{"compound": "bare TiN(100) versus amorphous SiO2 with 4.1 OH per nm²", "system": "initial uptake of bis(tert-butylimido)bis(dimethylamido)molybdenum after the inhibitor acetic acid (100 Pa; a full layer wherever it stays), precursor at 10 Pa", "method": "transition-state theory on optB88-vdW//r2SCAN+rVV10 (no better than guessing on published processes)", "remark": "r2SCAN+rVV10 missed its lab check on sticking probabilities; first steps on ideal surfaces, not a film's selectivity; one patch of a glass that a learned potential made; the limits are for a further step that takes 1 s or no time; the slab has a lower form; this approach missed its lab check on selectivity; uptake on SiO2 is rough; uptake on TiN(100) is rough", "lower-bound log₁₀ uptake-rate ratio, TiN(100)/SiO2, at 150 °C": -44.7, "log10 of the TiN(100)/SiO2 uptake rate ratio, upper limit, at 150 °C": -39.2}